Calculated properties

## C4OS5 in P21, #4
r²SCAN+D4 results
magnetic moment per atom: 0.00 μB per atom

## Ti5CrSb2 in I4/mcm
r2SCAN meta-GGA results
maximum atomic magnetic moment μ_max: 2.08 μB
μ0M: 0.00 T
spin polarization ratio at the Fermi energy (absolute value): 0.0 %
E(lowest non-FM order) − E(FM): -22 meV per magnetic atom

## tetragonal FeV2O4
r2SCAN meta-GGA results
maximum atomic magnetic moment μ_max: 3.31 μB
μ0M: 1.26 T
experiment: FeV2O4 (spinel, Fd-3m): saturation moment per atom 0.151 μB (4 K)

## Ta3O7F in Cmmm, #65
r2SCAN meta-GGA results
magnetic moment per atom: 0.00 μB per atom